Simulation summary

formula	symmetry	case	method	lattice constant a [Å]	c lattice constant [Å]	average nearest-neighbor distance at the 8-coordinate dopant site [Å]	relative change in volume per atom [%]
LuF3	P-3m1	Y substituting for Lu, 1 in 9	GGA-PBE	3.885	4.265	2.286	0.928